Simulation summary

PBEsol + transition-state theory with r2SCAN vibrations run on Pd2Si in P-62m, no deviation from stoichiometry (remark: the same calculation in r2SCAN missed its lab check on diffusion in compounds; a lower path may exist; may depend on the cell's size; the crystal distorts easily, so it may depend on the cell) finished: activation energy for net-transport (non-tracer) diffusion of whole formula units in the basal plane at 300 °C = 3.54 eV
r2SCAN + transition-state theory with r2SCAN vibrations run on Cu3Al in Pmmn, 0.2 at.% Cu excess, a < b (remark: this method missed its lab check on diffusion in compounds; leaves out a mechanism that could be faster; a lower path may exist) finished: activation energy for net-transport (non-tracer) diffusion of whole formula units along the a axis at 300 °C = 2.36 eV, log10[Df.u. (cm² s⁻¹)] for net mass transport, not tracer diffusion, at 100 °C, ∥ a = -31.1, log10[Df.u. (cm² s⁻¹)] for net mass transport, not tracer diffusion, at 300 °C, ∥ a = -21.0, log10[Df.u. (cm² s⁻¹)] for net mass transport, not tracer diffusion, at 400 °C, ∥ a = -17.8, pre-exponential D0 of the net-transport diffusivity of entire formula units in the a direction (not a tracer diffusivity) = 0.6 cm²/s, activation volume ΔV* of the net-transport diffusion coefficient of complete formula units along a (not a tracer coefficient) = 0.93 atomic volumes